Calculated properties

Compound  Symmetry  Method  300 K lattice thermal conductivity (LTC) along a from the Peierls–Boltzmann equation using HSE06 [W/(m·K)]  Lattice thermal conductivity κb at 300 K from HSE06 BTE calculations [W/(m·K)]  BTE-predicted c-direction phonon thermal conductivity κph at 300 K in HSE06 [W/(m·K)]  Phonon MFP at 50% of cumulative κL at 300 K from the HSE06 Boltzmann transport equation [nm]  Average isotopically pure lattice thermal conductivity at 300 K (BTE, HSE06) [W/(m·K)]  Four-phonon scattering rate normalized to the total rate for heat-carrying phonons at 300 K (BTE at the HSE06 level) [%]
Mg2GaSbN4  Pmn21  HSE06  76.89  50.38  62.97  336.3  66.42  2.4